| crystal | symmetry | system | method | density of states within about 0.4 eV of the Fermi energy [states/eV per atom] |
|---|---|---|---|---|
| Hf2InC | R3m | Ti substituting for Hf (site 1 of 2), 1 in 14 | HISS | 0.211 |